{"compound": "wurtzite BeO with Mg on 4.17% of the cation sites", "system": "stress-free, one quasi-random Be46Mg2O48 cell", "method": "DFT (LDA)", "remark": "not checked against measurements", "ε_11^S (static, ⊥ c)": 6.73, "ε_zz (static, z ∥ c) at constant strain": 7.51, "ε∞ (E ⊥ c)": 3.09, "ε_∞ parallel to c": 3.16}
{"compound": "wurtzite-type AlN with strontium substituted on 8.33% and silicon on 8.33% of the cation sites", "system": "zero stress, one Al₄₀Sr₄Si₄N₄₈ special quasirandom structure (SQS)", "method": "DFT-PBEsol", "ε_11^S (static, ⊥ c)": 9.32, "ε_zz (static, z ∥ c) at constant strain": 11.45}
{"compound": "defective WZ Al₀.₈₃Sc₀.₁₇N ([V_cation] = 2.08% of cation sites, [V_N] = 2.08% of N sites, mutually compensating)", "system": "zero stress, one Al₃₉Sc₈N₄₇ special quasirandom structure (SQS)", "method": "DFT (r2SCAN)", "ε_11^S (static, ⊥ c)": 8.87, "ε_zz (static, z ∥ c) at constant strain": 11.44}
{"compound": "wurtzite GaN with Ca on 16.7% of the cation sites and Si on 16.7% of the cation sites", "system": "stress-free, one quasi-random Ga32Ca8Si8N48 cell", "method": "r²SCAN+rVV10", "remark": "not checked against measurements", "ε_11^S (static, ⊥ c)": 10.68, "ε_zz (static, z ∥ c) at constant strain": 11.89}